{"formula": "YN₃O₉", "sg": "P2₁/c", "xc": "HSE", "theoretical E_g (direct) [eV]": 5.36}
{"formula": "Ag₉Ge₂O₁₁N(121̄) slab", "sg": "P1", "xc": "r²SCAN", "remark": "perhaps lowered by a distortion", "surface energy γ [J/m2]": 0.5}